Computed values

Task: estimate the HSE06 result for Sr₃NbFe₂O₉ (space group P3̄m1, No. 164).
Answer: calculated band gap 0.00 eV